Computed values

Electrons in LuAuSi (P-6m2) was studied in HSE06+SOC, where its Seebeck coefficient at 600 K and a carrier concentration of 1e+18 cm⁻³ equals -15 uV/K, its Seebeck coefficient at 600 K and a carrier concentration of 1e+19 cm⁻³ equals -16 uV/K, its Seebeck coefficient at 600 K and a carrier concentration of 1e+20 cm⁻³ equals -18 uV/K and its Seebeck coefficient at 600 K and a carrier concentration of 1e+21 cm⁻³ equals -31 uV/K.
N-type carriers in Ag2HgGeTe2Se2 (C2) was studied in HSE06+SOC, where its Seebeck coefficient at 600 K and a carrier concentration of 1e+18 cm⁻³ equals -292 uV/K, its Seebeck coefficient at 600 K and a carrier concentration of 1e+19 cm⁻³ equals -134 uV/K and its Seebeck coefficient at 600 K and a carrier concentration of 1e+20 cm⁻³ equals -94 uV/K.
Within HSE06+SOC, holes in Ag2SnSiTe4 (Fmm2) is found to have a Seebeck coefficient at 600 K and a carrier concentration of 1e+18 cm⁻³ of 601 uV/K, a Seebeck coefficient at 600 K and a carrier concentration of 1e+19 cm⁻³ of 406 uV/K, a Seebeck coefficient at 600 K and a carrier concentration of 1e+20 cm⁻³ of 220 uV/K and a Seebeck coefficient at 600 K and a carrier concentration of 1e+21 cm⁻³ of 84 uV/K.
Holes in CdIn4As4Se (R3m) was studied in r2SCAN+SOC (remark: The undoped crystal's own electrons and holes change the coefficient by 10 μV/K or more up to 10¹⁸ per cm³ at 300 K, up to 10¹⁹ at 600 K and up to 10²⁰ at 900 K, and the second set's often at heavier doping and lower temperature too. Those values, of which some even have their sign reversed, hang on the gap, and on giving electrons and holes the same relaxation time. r2SCAN usually makes a gap too narrow. HSE06 gives these bands a gap of 0.35 eV), where its Seebeck coefficient at 600 K and a carrier concentration of 1e+18 cm⁻³ equals -84 uV/K, its Seebeck coefficient at 600 K and a carrier concentration of 1e+19 cm⁻³ equals 160 uV/K, its Seebeck coefficient at 600 K and a carrier concentration of 1e+20 cm⁻³ equals 144 uV/K and its Seebeck coefficient at 600 K and a carrier concentration of 1e+21 cm⁻³ equals 70 uV/K.
Holes in gallium orthoniobate (Pnc2) was studied in r2SCAN+SOC, where its Seebeck coefficient at 600 K and a carrier concentration of 1e+18 cm⁻³ equals 750 uV/K, its Seebeck coefficient at 600 K and a carrier concentration of 1e+19 cm⁻³ equals 551 uV/K, its Seebeck coefficient at 600 K and a carrier concentration of 1e+20 cm⁻³ equals 353 uV/K and its Seebeck coefficient at 600 K and a carrier concentration of 1e+21 cm⁻³ equals 158 uV/K.
N-type carriers in zinc nickel cyanide (P4_2/mcm) was studied in r2SCAN+SOC, where its Seebeck coefficient at 600 K and a carrier concentration of 1e+18 cm⁻³ equals -742 uV/K, its Seebeck coefficient at 600 K and a carrier concentration of 1e+19 cm⁻³ equals -544 uV/K, its Seebeck coefficient at 600 K and a carrier concentration of 1e+20 cm⁻³ equals -347 uV/K and its Seebeck coefficient at 600 K and a carrier concentration of 1e+21 cm⁻³ equals -155 uV/K.
N-type carriers in platinum disulphide (R-3m) was studied in HSE06+SOC, where its Seebeck coefficient at 600 K and a carrier concentration of 1e+18 cm⁻³ equals -670 uV/K, its Seebeck coefficient at 600 K and a carrier concentration of 1e+19 cm⁻³ equals -472 uV/K, its Seebeck coefficient at 600 K and a carrier concentration of 1e+20 cm⁻³ equals -282 uV/K and its Seebeck coefficient at 600 K and a carrier concentration of 1e+21 cm⁻³ equals -139 uV/K.
Holes in lanthanum(III) phosphate (P6_222) was studied in r2SCAN+SOC (remark: The holes are so heavy that they may hop rather than move in bands, which the calculation assumes), where its Seebeck coefficient at 600 K and a carrier concentration of 1e+18 cm⁻³ equals 790 uV/K, its Seebeck coefficient at 600 K and a carrier concentration of 1e+19 cm⁻³ equals 592 uV/K, its Seebeck coefficient at 600 K and a carrier concentration of 1e+20 cm⁻³ equals 394 uV/K and its Seebeck coefficient at 600 K and a carrier concentration of 1e+21 cm⁻³ equals 199 uV/K.
Holes in LiTaO3 (Pnma) was studied in r2SCAN+SOC, where its Seebeck coefficient at 600 K and a carrier concentration of 1e+18 cm⁻³ equals 792 uV/K, its Seebeck coefficient at 600 K and a carrier concentration of 1e+19 cm⁻³ equals 594 uV/K, its Seebeck coefficient at 600 K and a carrier concentration of 1e+20 cm⁻³ equals 396 uV/K and its Seebeck coefficient at 600 K and a carrier concentration of 1e+21 cm⁻³ equals 206 uV/K.
Within HSE06+SOC, holes in BTe (R-3m) is found to have a Seebeck coefficient at 600 K and a carrier concentration of 1e+18 cm⁻³ of 561 uV/K, a Seebeck coefficient at 600 K and a carrier concentration of 1e+19 cm⁻³ of 363 uV/K, a Seebeck coefficient at 600 K and a carrier concentration of 1e+20 cm⁻³ of 172 uV/K and a Seebeck coefficient at 600 K and a carrier concentration of 1e+21 cm⁻³ of 40 uV/K.
Within HSE06+SOC, n-type carriers in CaLaGaO4 (Pnma) is found to have a Seebeck coefficient at 600 K and a carrier concentration of 1e+18 cm⁻³ of -485 uV/K, a Seebeck coefficient at 600 K and a carrier concentration of 1e+19 cm⁻³ of -290 uV/K and a Seebeck coefficient at 600 K and a carrier concentration of 1e+20 cm⁻³ of -119 uV/K.
Holes in AgAlGeSe4 (I-4) was studied in HSE06+SOC, where its Seebeck coefficient at 600 K and a carrier concentration of 1e+18 cm⁻³ equals 768 uV/K, its Seebeck coefficient at 600 K and a carrier concentration of 1e+19 cm⁻³ equals 570 uV/K, its Seebeck coefficient at 600 K and a carrier concentration of 1e+20 cm⁻³ equals 374 uV/K and its Seebeck coefficient at 600 K and a carrier concentration of 1e+21 cm⁻³ equals 183 uV/K.
Holes in LiUO2(AsO4)·4H2O (P4/n) was studied in HSE06+SOC (remark: The holes are so heavy that they may hop rather than move in bands, which the calculation assumes), where its Seebeck coefficient at 600 K and a carrier concentration of 1e+18 cm⁻³ equals 773 uV/K, its Seebeck coefficient at 600 K and a carrier concentration of 1e+19 cm⁻³ equals 575 uV/K, its Seebeck coefficient at 600 K and a carrier concentration of 1e+20 cm⁻³ equals 376 uV/K and its Seebeck coefficient at 600 K and a carrier concentration of 1e+21 cm⁻³ equals 172 uV/K.
Within r2SCAN+SOC, electrons in AgGeNbO5 (C2/c) is found to have a Seebeck coefficient at 600 K and a carrier concentration of 1e+18 cm⁻³ of -661 uV/K, a Seebeck coefficient at 600 K and a carrier concentration of 1e+19 cm⁻³ of -463 uV/K, a Seebeck coefficient at 600 K and a carrier concentration of 1e+20 cm⁻³ of -274 uV/K and a Seebeck coefficient at 600 K and a carrier concentration of 1e+21 cm⁻³ of -121 uV/K.
Within HSE06+SOC, holes in AlVO4 (C2/m) is found to have a Seebeck coefficient at 600 K and a carrier concentration of 1e+18 cm⁻³ of 832 uV/K, a Seebeck coefficient at 600 K and a carrier concentration of 1e+19 cm⁻³ of 634 uV/K, a Seebeck coefficient at 600 K and a carrier concentration of 1e+20 cm⁻³ of 435 uV/K and a Seebeck coefficient at 600 K and a carrier concentration of 1e+21 cm⁻³ of 238 uV/K.
N-type carriers in thulium pentaphosphide (P2_1/m) was studied in DFT-HSE06, where its Seebeck coefficient at 600 K and a carrier concentration of 1e+18 cm⁻³ equals -507 uV/K, its Seebeck coefficient at 600 K and a carrier concentration of 1e+19 cm⁻³ equals -313 uV/K and its Seebeck coefficient at 600 K and a carrier concentration of 1e+20 cm⁻³ equals -133 uV/K.
Holes in Ca2Zn2P3 (C2/m) was studied in r2SCAN+SOC (remark: The undoped crystal's own electrons and holes change the coefficient by 10 μV/K or more up to 10¹⁸ per cm³ at 600 K and up to 10¹⁹ at 900 K, and the second set's often at heavier doping and lower temperature too. Those values hang on the gap, and on giving electrons and holes the same relaxation time. r2SCAN usually makes a gap too narrow. HSE06 gives these bands a gap of 0.98 eV), where its Seebeck coefficient at 600 K and a carrier concentration of 1e+18 cm⁻³ equals 480 uV/K, its Seebeck coefficient at 600 K and a carrier concentration of 1e+19 cm⁻³ equals 361 uV/K, its Seebeck coefficient at 600 K and a carrier concentration of 1e+20 cm⁻³ equals 170 uV/K and its Seebeck coefficient at 600 K and a carrier concentration of 1e+21 cm⁻³ equals 23 uV/K.
Within HSE06+SOC, holes in RhBi2 (P-1) is found to have a Seebeck coefficient at 600 K and a carrier concentration of 1e+18 cm⁻³ of 8 uV/K, a Seebeck coefficient at 600 K and a carrier concentration of 1e+19 cm⁻³ of 8 uV/K, a Seebeck coefficient at 600 K and a carrier concentration of 1e+20 cm⁻³ of 13 uV/K and a Seebeck coefficient at 600 K and a carrier concentration of 1e+21 cm⁻³ of 35 uV/K.
Within r2SCAN+SOC, n-type carriers in AISe (Pna2_1) (remark: The undoped crystal's own electrons and holes change the coefficient by 10 μV/K or more up to 10¹⁸ per cm³ at 900 K, and the second set's often at heavier doping and lower temperature too. Those values hang on the gap, and on giving electrons and holes the same relaxation time. r2SCAN usually makes a gap too narrow. HSE06 gives these bands a gap of 0.99 eV) is found to have a Seebeck coefficient at 600 K and a carrier concentration of 1e+18 cm⁻³ of -263 uV/K and a Seebeck coefficient at 600 K and a carrier concentration of 1e+19 cm⁻³ of -110 uV/K.
Holes in Ge2S3 (Pnma) was studied in HSE06+SOC, where its Seebeck coefficient at 600 K and a carrier concentration of 1e+18 cm⁻³ equals 602 uV/K, its Seebeck coefficient at 600 K and a carrier concentration of 1e+19 cm⁻³ equals 404 uV/K, its Seebeck coefficient at 600 K and a carrier concentration of 1e+20 cm⁻³ equals 215 uV/K and its Seebeck coefficient at 600 K and a carrier concentration of 1e+21 cm⁻³ equals 63 uV/K.
Within HSE06+SOC, n-type carriers in HgCd2Te2Se (Cmc2_1) is found to have a Seebeck coefficient at 600 K and a carrier concentration of 1e+18 cm⁻³ of -258 uV/K and a Seebeck coefficient at 600 K and a carrier concentration of 1e+19 cm⁻³ of -103 uV/K.
Within r2SCAN+SOC, holes in ZnZrF6 (Fm-3m) is found to have a Seebeck coefficient at 600 K and a carrier concentration of 1e+18 cm⁻³ of 831 uV/K, a Seebeck coefficient at 600 K and a carrier concentration of 1e+19 cm⁻³ of 633 uV/K, a Seebeck coefficient at 600 K and a carrier concentration of 1e+20 cm⁻³ of 434 uV/K and a Seebeck coefficient at 600 K and a carrier concentration of 1e+21 cm⁻³ of 235 uV/K.
N-type carriers in silver hexafluorotitanate (P-31m) was studied in HSE06+SOC (remark: The electrons are so heavy that they may hop rather than move in bands, which the calculation assumes), where its Seebeck coefficient at 600 K and a carrier concentration of 1e+18 cm⁻³ equals -863 uV/K, its Seebeck coefficient at 600 K and a carrier concentration of 1e+19 cm⁻³ equals -664 uV/K, its Seebeck coefficient at 600 K and a carrier concentration of 1e+20 cm⁻³ equals -466 uV/K and its Seebeck coefficient at 600 K and a carrier concentration of 1e+21 cm⁻³ equals -268 uV/K.
Within HSE06+SOC, electrons in Si2(CN2)N2 (Aea2) is found to have a Seebeck coefficient at 600 K and a carrier concentration of 1e+18 cm⁻³ of -666 uV/K, a Seebeck coefficient at 600 K and a carrier concentration of 1e+19 cm⁻³ of -468 uV/K, a Seebeck coefficient at 600 K and a carrier concentration of 1e+20 cm⁻³ of -275 uV/K and a Seebeck coefficient at 600 K and a carrier concentration of 1e+21 cm⁻³ of -117 uV/K.
Electrons in BS2 (P21/c) was studied in r2SCAN+SOC, where its Seebeck coefficient at 600 K and a carrier concentration of 1e+18 cm⁻³ equals -768 uV/K, its Seebeck coefficient at 600 K and a carrier concentration of 1e+19 cm⁻³ equals -570 uV/K, its Seebeck coefficient at 600 K and a carrier concentration of 1e+20 cm⁻³ equals -374 uV/K and its Seebeck coefficient at 600 K and a carrier concentration of 1e+21 cm⁻³ equals -190 uV/K.
Holes in DyCuOSe (P4/nmm) was studied in DFT-HSE06, where its Seebeck coefficient at 600 K and a carrier concentration of 1e+18 cm⁻³ equals 677 uV/K, its Seebeck coefficient at 600 K and a carrier concentration of 1e+19 cm⁻³ equals 479 uV/K, its Seebeck coefficient at 600 K and a carrier concentration of 1e+20 cm⁻³ equals 284 uV/K and its Seebeck coefficient at 600 K and a carrier concentration of 1e+21 cm⁻³ equals 111 uV/K.
Within r2SCAN+SOC, electrons in SbSiSe3 (R-3) (remark: The undoped crystal's own electrons and holes change the coefficient by 10 μV/K or more up to 10¹⁸ per cm³ at 900 K, and the second set's often at heavier doping and lower temperature too. Those values hang on the gap, and on giving electrons and holes the same relaxation time. r2SCAN usually makes a gap too narrow. HSE06 gives these bands a gap of 0.89 eV) is found to have a Seebeck coefficient at 600 K and a carrier concentration of 1e+18 cm⁻³ of -429 uV/K, a Seebeck coefficient at 600 K and a carrier concentration of 1e+19 cm⁻³ of -250 uV/K, a Seebeck coefficient at 600 K and a carrier concentration of 1e+20 cm⁻³ of -159 uV/K and a Seebeck coefficient at 600 K and a carrier concentration of 1e+21 cm⁻³ of -91 uV/K.
Within HSE06+SOC, holes in MgHfN2 (R-3m) is found to have a Seebeck coefficient at 600 K and a carrier concentration of 1e+18 cm⁻³ of 669 uV/K, a Seebeck coefficient at 600 K and a carrier concentration of 1e+19 cm⁻³ of 472 uV/K, a Seebeck coefficient at 600 K and a carrier concentration of 1e+20 cm⁻³ of 288 uV/K and a Seebeck coefficient at 600 K and a carrier concentration of 1e+21 cm⁻³ of 132 uV/K.
Within r2SCAN+SOC, n-type carriers in La3Mg2Sb3O14 (R-3m) is found to have a Seebeck coefficient at 600 K and a carrier concentration of 1e+18 cm⁻³ of -475 uV/K, a Seebeck coefficient at 600 K and a carrier concentration of 1e+19 cm⁻³ of -281 uV/K and a Seebeck coefficient at 600 K and a carrier concentration of 1e+20 cm⁻³ of -112 uV/K.
Within HSE06+SOC, holes in AuRhS2 (R-3m) is found to have a Seebeck coefficient at 600 K and a carrier concentration of 1e+18 cm⁻³ of 690 uV/K, a Seebeck coefficient at 600 K and a carrier concentration of 1e+19 cm⁻³ of 492 uV/K, a Seebeck coefficient at 600 K and a carrier concentration of 1e+20 cm⁻³ of 296 uV/K and a Seebeck coefficient at 600 K and a carrier concentration of 1e+21 cm⁻³ of 118 uV/K.
Holes in YbCuSb (P6_3/mmc) was studied in r2SCAN+SOC (remark: The undoped crystal's own electrons and holes change the coefficient by 10 μV/K or more up to 10²¹ per cm³ at 300 K, up to 10²¹ at 600 K and up to 10²¹ at 900 K, and the second set's often at heavier doping and lower temperature too. Those values, of which some even have their sign reversed, hang on the overlap, and on giving electrons and holes the same relaxation time. r2SCAN can close a real gap), where its Seebeck coefficient at 600 K and a carrier concentration of 1e+18 cm⁻³ equals -71 uV/K, its Seebeck coefficient at 600 K and a carrier concentration of 1e+19 cm⁻³ equals -71 uV/K, its Seebeck coefficient at 600 K and a carrier concentration of 1e+20 cm⁻³ equals -71 uV/K and its Seebeck coefficient at 600 K and a carrier concentration of 1e+21 cm⁻³ equals -76 uV/K.
N-type carriers in cubic yttrium(III) oxide was studied in r2SCAN+SOC, where its Seebeck coefficient at 600 K and a carrier concentration of 1e+18 cm⁻³ equals -510 uV/K, its Seebeck coefficient at 600 K and a carrier concentration of 1e+19 cm⁻³ equals -314 uV/K, its Seebeck coefficient at 600 K and a carrier concentration of 1e+20 cm⁻³ equals -138 uV/K and its Seebeck coefficient at 600 K and a carrier concentration of 1e+21 cm⁻³ equals -35 uV/K.